Computed values

the reaction CHCHO* → HCO* + CH* on Rh(211) by RPBE//rev-vdW-DF2 => reaction barrier measured from the adsorbed reactant 1.05 eV
SiClOCH(CH3)2* → SiOCH(CH3)2* + Cl* on the Si-terminated C54-TiSi2(111) surface by rev-vdW-DF2 (remark: this method missed its lab check) => reaction barrier measured from the adsorbed reactant 0.56 eV
reaction CH3* → CH2* + H* on Al/Ni-terminated NiAl(110) precovered with 5.3 CH3 per nm², in-plane cell area 0.94 nm² by rev-vdW-DF2 (remark: this method missed its lab check on clean surfaces' barriers) => reaction barrier measured from the adsorbed reactant 0.88 eV, reverse activation barrier from the separately adsorbed products 0.61 eV, ΔEa,app (covered − clean), with gas-phase reference states -0.07 eV
reaction Al(acac)(CH3)* → Al(CH3)* + acac* on Mo(321), acac: acetylacetonate by r2SCAN+rVV10//rev-vdW-DF2 (remark: the same calculation in rev-vdW-DF2 missed its lab check) => reaction barrier measured from the adsorbed reactant 1.18 eV
N2O(ads) → N2(ads) + O(ads) on the Ru(0001) surface by RPBE//rev-vdW-DF2 => reaction barrier measured from the adsorbed reactant 0.08 eV, TS energy vs. gas-phase reactant -0.12 eV
Si3H8(a) → SiH3SiHSiH3(a) + H(a) on the Si-terminated (10-12) face of NbSi2 by rev-vdW-DF2 (remark: this method missed its lab check; it probably has a faster way to split) => reaction barrier measured from the adsorbed reactant 0.19 eV, TS energy vs. gas-phase reactant -1.33 eV
bond scission of adsorbed CH2NC that gives CH2* and CN* on the Si-terminated (111) surface of NiSi2 by optB88-vdW//rev-vdW-DF2 (remark: the same calculation in rev-vdW-DF2 missed its lab check) => reaction barrier measured from the adsorbed reactant 0.93 eV
*SiBr2Cl2 → *SiBr2Cl + *Cl on t-MoSi2(112) (tetragonal phase, Si-terminated) by r2SCAN+rVV10//rev-vdW-DF2 (remark: the same calculation in rev-vdW-DF2 missed its lab check) => reaction barrier measured from the adsorbed reactant 0.93 eV, TS energy vs. gas-phase reactant 0.42 eV
BHI2(ads) → BI2(ads) + H(ads) on the Cu(111) surface by r2SCAN+rVV10//rev-vdW-DF2 (remark: the same calculation in rev-vdW-DF2 missed its lab check; only an estimate, as no saddle converged; the top lies below the separated reactants or products) => reaction barrier measured from the adsorbed reactant -0.32 eV, TS energy vs. gas-phase reactant -1.20 eV
CHNH* → CNH* + H* on Al/Co-terminated CoAl(110) by optB88-vdW//rev-vdW-DF2 (remark: the same calculation in rev-vdW-DF2 missed its lab check) => reaction barrier measured from the adsorbed reactant 1.03 eV
CH2CN(ads) → CHCN(ads) + H(ads) on the Co(0001) surface by optB88-vdW//rev-vdW-DF2 (remark: the same calculation in rev-vdW-DF2 missed its lab check) => reaction barrier measured from the adsorbed reactant 0.90 eV
*CH3OH → *CH3O + *H on t-WSi2(112) (tetragonal phase, Si-terminated) by rev-vdW-DF2 (remark: this method missed its lab check) => reaction barrier measured from the adsorbed reactant 0.42 eV, TS energy vs. gas-phase reactant -0.30 eV
bond scission of adsorbed MoO(OH)Cl2 that gives MoOCl2* and OH* on the Si-terminated (110) surface of Mo3Si by rev-vdW-DF2 (remark: this method missed its lab check) => reaction barrier measured from the adsorbed reactant 0.43 eV
elementary step CH3CCHCCH2* → CH2CCHCCH2* + H* on the Si-terminated (011) surface of PtSi (axes b < a < c) by r2SCAN+rVV10//rev-vdW-DF2 (remark: the same calculation in rev-vdW-DF2 missed its lab check) => reaction barrier measured from the adsorbed reactant 1.72 eV
CH3N(CH2)CHCHN(CH3)CH3(ads) → CH3N(CH2)CHCHN(CH2)CH3(ads) + H(ads) on Ni-terminated δ-Ni2Si(100) (axes b < a < c) by r2SCAN+rVV10//rev-vdW-DF2 (remark: the same calculation in rev-vdW-DF2 missed its lab check) => reaction barrier measured from the adsorbed reactant 0.58 eV
reaction Cu(acac)2* → Cu(acac)* + acac* on Al-terminated θ-CuAl2(001) precovered with 3.8 CH3 per nm², 1.83 nm² cell, acac: acetylacetonate by rev-vdW-DF2 (remark: this method missed its lab check on clean surfaces' barriers; the surface itself rearranges; it may split as it lands; the barrier may be far too high, as the path may not begin at the reactant's lowest pose; the layer rearranges into a higher form than its reference, and a lower one may exist; the search may have missed a lower arrangement of the layer; an earlier saddle may be higher) => reaction barrier measured from the adsorbed reactant 0.49 eV